Simulation summary

crystal  space group  system  method  WF [eV]
Ti5Mn2Pd3  R-3m  (10-14) surface  r²SCAN  3.65